Simulation summary

| crystal | case | theory | remark | initial-state O 1s binding-energy shift (relative to its element's mean in the defect-free film) [eV] | initial-state O 1s binding-energy shift (relative to the same atom without the defect) [eV] |
|---|---|---|---|---|---|
| a-InGaZnO4 obtained at a quenching rate of 3 K ps⁻¹ | O atom (bonded to 2 Ga and 1 Zn; to 1 In, 2 Ga and 1 Zn without the defect; 2.52 Å from the defect) at an O vacancy (charge 0; the missing O was bonded to 3 Ga; nearest metals Ga at 1.7 Å, Ga at 1.9 Å, Ga at 2.4 Å, Ga at 2.8 Å and Zn at 3.3 Å) | DFT (r2SCAN) | not checked against measurements; a learned potential made the glass; with the core hole its sign may differ | 0.32 | 0.40 |